First-principles data

Fe1 Te1 Ti1 in F-43m by r2SCAN => formation energy -0.4 eV per atom
delta-aluminum oxyhydroxide in Pmn2<sub>1</sub> by PBE0 => formation energy -2.4 eV per atom [experiment: Al2O3(H2O) (boehmite, Cmcm): formation enthalpy = -1975.4 kJ/mol (298 K)]
Be1 Cr1 F4 Hg1 in P4/n by r²SCAN+U => formation energy -2.6 eV per atom
Al3 Br15 La2 in R32 by r2SCAN => formation energy -1.7 eV per atom
GdCoIn5 in P4/mmm by r2SCAN => formation energy -0.3 eV per atom
Al4 Ce1 Ge2 Ni2 in P-3m1 by r2SCAN => formation energy -0.6 eV per atom
Co1 Mn1 O3 in R-3 by r²SCAN+rVV10 => formation energy -1.8 eV per atom
As1 Li1 Sr1 in P4/nmm by PBE => formation energy -1.0 eV per atom
Co1 Cs1 Fe1 O4 in I-4 by r2SCAN => formation energy -1.5 eV per atom
BaCuSeI in Cc by r²SCAN+rVV10 => formation energy -1.3 eV per atom
GaV2O5 in Cc by r²SCAN+U => formation energy -2.4 eV per atom
TlI-type silver chloride in Cmcm by r2SCAN => formation energy -0.6 eV per atom [experiment: AgCl (Fm-3m): formation enthalpy = -127.07 kJ/mol (298.15 K)]
P1 S1 Y2 in R-3m by r2SCAN => formation energy -2.1 eV per atom
SnO in Pbca by r²SCAN+rVV10 => formation energy -1.4 eV per atom [experiment: SnO (P4/nmm): formation enthalpy = -68.4 kcal/mol, or -1.48 eV/atom (single crystal, 298 K)]
F1 Se1 Tl3 in P2<sub>1</sub>/m by r2SCAN => formation energy -1.0 eV per atom
Bi1 Br1 O2 Sr1 in P4/mmm by r²SCAN+rVV10 => formation energy -2.1 eV per atom
B2 Co3 Ti1 in P6/mmm by r2SCAN => formation energy -0.4 eV per atom
Fe1 Ni4 Zr1 in F-43m by r2SCAN => formation energy -0.3 eV per atom
KLi2P in Pmmn by LAK => formation energy -0.7 eV per atom
Sr2Zn2As3 in C2/m by r2SCAN => formation energy -1.0 eV per atom
alpha-boron oxide, without spin polarization by r2SCAN => formation energy -2.5 eV per atom [experiment: B2O3 (α (hexagonal), P3121): formation enthalpy = -1272.8 kJ/mol (single crystal)]
La3MnN5 in I4/mcm by PBE => formation energy -1.0 eV per atom
RbLuMg3Se5 in P63mc by r2SCAN => formation energy -1.6 eV per atom
K2 Sb2 Sn1 Te6 in P-31m by r2SCAN => formation energy -0.5 eV per atom
C1 Cr2 N1 in P-6m2 by PBE => formation energy -0.3 eV per atom
yttrium borate (YBO<sub>3</sub>) in Cmcm by r²SCAN+U => formation energy -3.4 eV per atom
Rb2AgMnCl6 in I4/mmm by PBE => formation energy -1.4 eV per atom
Co1 Si1 Te1 in P2<sub>1</sub>/c by r2SCAN => formation energy -0.1 eV per atom
Se4 Si1 Zn2 in I-42m by r²SCANh => formation energy -0.7 eV per atom
Al2 Tc1 in I4/mmm by r2SCAN => formation energy -0.5 eV per atom
La3 Sb1 Se3 in R3c by r²SCAN+rVV10 => formation energy -2.1 eV per atom
Ni1 Sr1 in P6<sub>3</sub>/mmc by r2SCAN => formation energy 0.0 eV per atom